DFT results

We ran r2SCAN+rVV10 on LaRhGe (space group Pmmn) and found that its ΔHf is -0.9 eV atom⁻¹.
When a (10-11)-oriented surface of YNi2Ir3 (space group P6/mmm) (spin polarization neglected) is calculated with DFT-r2SCAN, the surface energy γ is 2.3 J/m2.
We ran PBEsol on HfO2: monoclinic HfO2 with 1 F and 2 H added, and 1 O removed, in charge state +1, structure 8a9698 and found that its energy relative to the starting structure is -0.61 eV.
We ran r2SCAN+rVV10 on Ac2C2Te (space group C2/m) and found that its magnetization M is 0.0 μB/atom.
We ran DFT-PBEsol on ErNiPb (space group F-43m) (remark: 4f moments left out) and found that its magnetization M is 0.0 μB/atom.
We ran DFT-r2SCAN on GaN: GaN with 2 C and 1 Si added, and 1 Ga and 1 N removed, in charge state +2, structure 7e5a46 and found that its energy relative to the starting structure is -1.50 eV.
When InTiAsO6 (space group P312) (compare: mixture) is calculated with LDA against the same mixture, the ΔE_LDA vs. competing-phase mixture is -8 meV per atom.
We ran DFT-r2SCAN on MgPd2Ga (space group Fm-3m) and found that its V/N is 15 Å^3/atom.
We ran PBE saddle and defect formation energies on Y-doped Al (0.17% Y, grain size d = 80 nm, Σ5(310) GBs) and found that its host diffusion activation energy QGB in the covered boundary is 1.05 eV.
We ran DFT-r2SCAN on Pt2ZrSn (space group Fm-3m) and found that its ΔHf is -0.8 eV atom⁻¹.
We ran DFT-PBE on a (111)-oriented surface of CsCl-type YAu and found that its work function Φ is 3.1 eV.
We ran r2SCAN on GaSe–GaS mixed crystal with 30% GaS and Cd impurities at a density of 10^16.55 cm⁻³ (growth conditions: 900 °C, anion share 1) and found that its common logarithm of the number of holes per cubic centimeter is 16.10, its log₁₀ of the charge carried by compensating defects in e per cm³ is 14.3, its log10 dopant solubility [cm^-3] is 17.79 and its supersaturation Δμ is -0.333 eV.
We ran DFT-r2SCAN on Nb4VSi3 (space group P-31m) and found that its ΔHf is -0.7 eV atom⁻¹.
We ran r2SCAN+rVV10 on the (101) surface of Ba(OH)2 (space group Pnma) and found that its surface energy γ is 0.4 J/m2.
When LaSBr (space group P21/c) is calculated with DFT-r2SCAN, the volumetric mass density is 4.61 g/cm3, the decomposition energy ΔEd (compound minus competing phases) is -15 meV per atom and the cohesive energy (E_coh) is 5.19 eV atom⁻¹. In experiments on LaSBr (CeSI type, orthorhombic, Pbca), the density is 4.72 g/cm³ (X-ray density).
We ran r2SCAN+rVV10 on a (001)-oriented surface of Hf2Hg (space group I4/mmm) (alternate slab termination) and found that its surface energy γ is 1.9 J/m2.
When the Mo Σ5(310) GB with both B and Be is calculated with PBE, the γGB is -0.760 J/m2, the grain-boundary embrittlement energy E_emb is -0.608 eV per solute and the dilation perpendicular to the boundary plane is 0.523 Å.
We ran DD-r2SCANH with spin-orbit coupling on ordered Cs1.5Na0.5WO4 (space group P-4) and found that its offset of the lowest direct gap above the band gap computed with DD-r²SCANH is 0.00 eV.
We ran DFT-PBEsol on the Si-polar (111) surface of zinc-blende SiC with CN at two-thirds of the sites and iodine at the rest and found that its reaction energy for surface grafting is 0.325 eV per site.
We ran LDA on +2.5%-strained Si-polar 3C-SiC(111) with adsorbed fluorine and found that its reaction energy for surface grafting is -1.18 eV per site and its E_vac − E_CBM is 7.03 eV.
When ThCoP (space group Pnma) is calculated with DFT-r2SCAN, the ΔHf is -1.0 eV atom⁻¹.
When α-CdSO4 (space group Pmn21) is calculated with DD-r2SCANH with spin-orbit coupling, the calculated band gap Eg is 7.4 eV.
We ran DFT-r2SCAN on Y3Cu4Si4 (space group Immm) and found that its V/N is 17 Å^3/atom.
We ran an independent-particle absorption spectrum (r2SCAN, shifted to HSE06's gap) on MgB2H2F6 (space group P-3) (gap: HSE06, wavelength: 589, thickness: 500) and found that its V-number is 109.4.